Computed values

(110)-oriented InAs with a clean surface, etch step *InF + F2(g) → *InF-F + F (on 1 As), where F is shared with In (F2 splitting its F-F bond; once the site has reacted with 1 F2), 1.57 nm² surface cell
functional: r2SCAN+rVV10
new In–F bond length in the product: 2.23 angstrom